{"compound": "Nb5Ta6Ti", "space_group": "Immm", "method": "r²SCAN", "width of the energy range where the principal components of Re ε differ in sign [eV]": 0.00, "mean interband ε″ (800–2500 nm)": 29}
{"compound": "Al7Pd4Ba3", "space_group": "C2/m", "method": "r²SCAN", "width of the energy range where the principal components of Re ε differ in sign [eV]": 0.00, "mean interband ε″ (800–2500 nm)": 37}
{"compound": "pentamagnesium digallide", "space_group": "Ibam", "method": "r²SCAN", "width of the energy range where the principal components of Re ε differ in sign [eV]": 0.00, "mean interband ε″ (800–2500 nm)": 37}
{"compound": "Pd2IrZr3", "space_group": "Cmmm", "method": "r²SCAN", "width of the energy range where the principal components of Re ε differ in sign [eV]": 0.00, "mean interband ε″ (800–2500 nm)": 48}